Computed values

Formula & Symmetry & Functional & Bulk modulus [GPa] \\
\hline
BaPdInSi$_{2}$ & I4mm & SevenNet-l3i5 (machine-learned potential) & 61 \\